Simulation summary

Al4W11 (P-1), (2 1 1) slab
functional: r2SCAN
vacuum work function: 4.84 eV

ErF5Sr (P21/c)
functional: r²SCAN+rVV10
density ρ: 6.33 g cm⁻³
energy relative to the most stable decomposition products: 69 meV atom⁻¹